DFT results

fluorinated monoclinic HfO2(-111), with 18.3 F per nm², surface F atom (bonded to Hf; 0.5 Å below the adsorbate-free surface's top heavy atom) beside intact adsorbed MoF6, coverage 0.76 per nm² / PBEsol ΔSCF on r²SCAN+rVV10 geometries (remark: its lab check passed, but had no case like this; the surface is metastable, as it has a lower form; a bond of the surface opens) / BE(F 1s) relative to E_vac of the surface prior to adsorption (single-line experimental calibration) 691.09 eV